PdIn2 (Fm-3m) was studied in the relaxation of a second structure type (r²SCAN), where its change in DFT band gap on going to the rutile structure equals 0.00 eV and its (V_rutile − V_initial)/V_initial equals 15.2 %.
Within the relaxation of a second structure type (r²SCAN), fluorite-type ScH2 (Fm-3m) is found to have a change in DFT band gap on going to the rutile structure of 0.00 eV and a (V_rutile − V_initial)/V_initial of 16.0 %.